| Formula | Case | Functional | Nearest-neighbor B-Si distance (shortest) [angstrom] | Nearest-neighbor B-Ti distance (shortest) [angstrom] | Bader-analysis charge state of the boron solute (negative = electrons gained) [e] | Grain boundary expansion relative to the clean boundary, measured along the boundary normal [angstrom] |
|---|---|---|---|---|---|---|
| C54 TiSi2 (101) twin boundary with B substituting for Si | solute coverage 2.49 nm⁻², axes a < b < c | r2SCAN | 2.30 | 2.38 | -1.00 | -0.13 |